Calculated properties

a-Ga-Zn-O (cation ratio Ga:Zn = 1:1), Zn atom (bonded to 4 O; 3.16 Å from the defect) at interstitial H (charge -1; as a hydroxyl; nearest metals Zn at 2.2 Å, Zn at 2.3 Å, Zn at 2.4 Å, Zn at 2.5 Å and Zn at 2.8 Å)
functional: HSE06 on r2SCAN geometries
remark: such values missed their lab check; a learned potential made the glass; metals trap two of the electrons; includes a lasting rearrangement of the glass
⁶⁷Zn quadrupole coupling C_Q (eQV_zz/h): -33.6 MHz

ZrHfO4 (#7), Fe substituting for Hf, net spin 4 μB at charge +2 and 5 μB at charge +1, in a metastable form at charge +2
functional: DD-r2SCAN
remark: the same atoms are lower as another defect; may be a broken-symmetry spin state; the spin is unsure; from an extrapolated curve; such values missed their lab check
structural relaxation energy of the q = +2 state from the atomic positions of the q = +1 state: 1.12 eV
SHR in charge state +2, from the geometry of charge state +1: 35

amorphous-phase MgAl2O4, one He atom, at one cell's bottleneck, in a ring of 3 Al, 1 Mg and 4 O atoms, centred 1.67 Å from the nearest atom of the undisturbed glass, closest contact He to Al 2.06 Å, at the transition state
functional: r2SCAN+rVV10
remark: a learned potential made the glass
rigid-host harmonic ω_max of the guest: 780 cm-1
harmonic wavenumber ν̃ of the 2nd highest guest mode in a rigid glass matrix: 400 cm-1

gaseous TiCl3(Me-amd), name: trichloro(N,N'-dimethylacetamidinato)titanium
functional: G0W0@ωB97X-D3(BJ)//ωB97X-D3(BJ)
remark: not checked against measurements
negative of the energy of occupied level 7 relative to vacuum, counted from the highest, degenerate levels grouped: 12.5 eV
negative of the energy of occupied level 8 relative to vacuum, counted from the highest, degenerate levels grouped: 12.6 eV
negative of the energy of occupied level 9 relative to vacuum, counted from the highest, degenerate levels grouped: 12.9 eV
negative of the energy of occupied level 10 relative to vacuum, counted from the highest, degenerate levels grouped: 14.4 eV
negative of the energy of occupied level 11 relative to vacuum, counted from the highest, degenerate levels grouped: 14.9 eV
negative of the energy of occupied level 12 relative to vacuum, counted from the highest, degenerate levels grouped: 15.2 eV

GaN, Mn substituting for Ga neighboring In substituting for Ga, charge +2, spin 1, about C1 symmetry, nucleus: Ga with 4 N at 1.92 to 2.03 Å, 3.19 Å from the atom with the most spin
functional: DD-PBE0 on HSE06 geometries
remark: the isotropic part lacks core polarization
A_iso(⁶⁹Ga): 23.5 MHz
b(⁶⁹Ga) (axial hf term, A∥ = a + 2b): 1.91 MHz

Si vacancy with N in place of C beside it near the interface of nitrided SiO2 on the polar faces of 4H-SiC, 3.2 Å into the 4H-SiC from interface 1, the Si face, (0001), of 4H-SiC against nitrided SiO2
functional: HSE06
remark: one site in one model; this method missed its lab check
isotropic C-13 hyperfine coupling of the atom with the largest spin density, charge state -1: 55.1 MHz

breaking of the Si-N bond by F⁻(aq) in silicon nitride modeled as the cluster Si(NHSiH3)F2-NHSiH3, 3 further explicit waters, etchant at 1 mol/L, an alternative to the lowest path found, associative path
functional: PBE0-D3(BJ)/SMD//B3LYP-D4
remark: this method missed its lab check; ωB97M-V's Si-N barriers are far below those from measured etch rates
Gibbs free energy of activation ΔG‡ at 25 °C for the greatest climb from the reactants or any previously reached minimum: 65.7 kJ mol⁻¹

hydrogenated amorphous silicon, with 10% H (modelled as H12Si108), reaction Si-H + CH3OH → Si-OCH3 + H2 of one molecule with one Si-H bond, at one 1.49 Å bond picked for a low product, with the attacked Si bonded to 1 H and 3 Si, and the leaving H to 1 Si, at the transition state
functional: r2SCAN+rVV10
remark: a learned potential made the glass
partial-Hessian imaginary frequency (remaining host atoms fixed): 1132 cm-1
r(Si_attacked–H_leaving): 1.75 Å
Si(attacked)–O(molecule) distance: 1.84 Å
internuclear distance r from the transferred H to the O of the attacking molecule: 1.14 Å
distance between the leaving H and the transferred H: 1.13 Å

Br adsorbed on clean Ru(10-10), coverage 4.4 nm⁻², reaction HBr(g) → Br(surface) + 1/2 H2(g), 0.92 nm² cell
functional: r2SCAN+rVV10
remark: this method missed its lab check; r2SCAN+rVV10's magnetism here may be an artefact
coverage-averaged reaction energy, 0 → this coverage: -2.23 eV

theta-TaN, V_Ta-mediated Co_Ta diffusion, path: the lowest for long-range travel within one plane
functional: r2SCAN
remark: a rival form or path lies close; not checked against measurements
ΔP_min, lowest principal value of the transition-state elastic dipole tensor less the orientational average of the ground-state one (P > 0 for expansion): 2.1 eV
middle eigenvalue of ΔP = P_saddle − ⟨P_ground state⟩, with ⟨ ⟩ the average over orientations (positive for lattice expansion): 4.5 eV
highest principal value of the activation elastic dipole tensor (saddle point minus orientation-averaged ground state, positive for expansion): 18.2 eV

amorphous InGaZnO4, Ga atom (bonded to 4 O; 3.89 Å from the defect) at an O vacancy (charge +2; the missing O was bonded to 1 In and 2 Zn; nearest metals Zn at 2.0 Å, In at 2.2 Å, Zn at 2.4 Å, Ga at 2.7 Å and Ga at 2.7 Å)
functional: r2SCAN
remark: such values missed their lab check; a learned potential made the glass
⁷¹Ga C_Q: 9.4 MHz
electric-field-gradient (EFG) asymmetry η: 0.63

non-crystalline In–Ga–Zn oxide with [In]:[Ga]:[Zn] = 3:1:1, O atom (neighbours Ga at 1.84 Å (which has 4 O), Zn at 2.04 Å (5 O), Zn at 2.17 Å (4 O), In at 2.22 Å (4 O); 2.71 Å from the defect) at an O vacancy (charge 0; the missing O was bonded to 2 In and 2 Zn; nearest metals In at 1.6 Å, In at 1.8 Å, Zn at 2.3 Å, Zn at 2.5 Å and Zn at 3.2 Å)
functional: r2SCAN
remark: such values missed their lab check; a learned potential made the glass; includes a lasting rearrangement of the glass
NQCC C_Q for ¹⁷O: -4.79 MHz
electric-field-gradient (EFG) asymmetry η: 0.78

the reaction Al(CH3CH(CH2)CH3)2(EtCp)* → Al(CH3CH(CH2)CH3)(EtCp)* + CH3CH(CH2)CH3* on Al-terminated Ni2Al3(10-11)
functional: rev-vdW-DF2
remark: this method missed its lab check; an adsorbate's ring lies on the surface, and has nearly left its metal; the barrier may be too low, as DFT didn't follow the whole path
reaction barrier measured from the adsorbed reactant: 0.58 eV

the gas-phase dissociative ionization e⁻ + Mg(OH)(dmap) → Mg(OH) + dmap⁺ (rearranged) + 2 e⁻, dmap: 1-dimethylamino-2-propoxo
functional: ωB97M-V//ωB97X-D3(BJ)
remark: not checked against measurements
thermochemical threshold Eth(0 K): 9.21 eV

a-In-Zn-O (cation ratio In:Zn = 1:3), O atom (neighbours Zn at 1.95 Å (which has 4 O), Zn at 2.03 Å (5 O), Zn at 2.11 Å (4 O), In at 2.19 Å (5 O); 1.75 Å from the defect) at an O vacancy (charge +2; the missing O was bonded to 1 In and 2 Zn; nearest metals Zn at 2.2 Å, In at 2.2 Å, Zn at 2.2 Å, Zn at 2.5 Å and Zn at 2.8 Å), 1 eV broadening, energy scale calibrated to ZnO's measured peak
functional: r2SCAN with half a core hole
remark: such values missed their lab check; a learned potential made the glass
X-ray absorption onset E_onset at the O K edge (0.25 Mb criterion): 531.34 eV
O K-edge XAS intensity-weighted average energy (IWAE, 528–548 eV): 538.47 eV
O K-edge XAS peak position (1st of 4 peaks): 533.3 eV
energy of the 2nd of 4 peaks in the O K-edge XANES: 536.9 eV
energy of the 3rd of 4 peaks in the O K-edge XAS spectrum: 539.5 eV
E_peak (O K-edge XAS, peak 4 of 4): 544.7 eV

[B(C2H3O2)(OH)2](aq) + H2O ⇌ [B(C2H3O2)(OH)3]⁻(aq) + H⁺(aq), ligand, in any protonation state: acetate
functional: ωB97M-V/SMD//B3LYP-D4 with 12 explicit outer waters plus a DLPNO-CCSD(T) correction found without them
remark: the same calculation in ωB97M-V/SMD missed its lab check; the method's mean absolute error on like measurements is 1.9 log units
pK_a at 25 °C: 1.5